thiourea (CH4N2S) (#62) (at 4 GPa) was studied in HSE06+D3 (remark: doubtful), where its directional harmonic mean hole mass ⟨1/mh*⟩⁻¹ equals 0.973 m0.